wurtzite AlN, aluminum-site iridium, charge -2, spin 1, about C3v symmetry, nucleus: N with 3 Al at 1.82 to 1.83 Å and 1 Ir at 2.25 Å, 2.25 Å from the atom with the most spin, mean of 3 alike; DD-PBE0 on HSE06 geometries; ¹⁴N isotropic hyperfine coupling constant: 7.88 MHz; ¹⁴N dipolar HFCC A$_{dip}$ (A∥ = A$_{iso}$ + 2A_dip): 1.82 MHz; C$_Q$(¹⁴N): 1.22 MHz; N↑ − N↓ in the atom's Voronoi cell: 0.082 electrons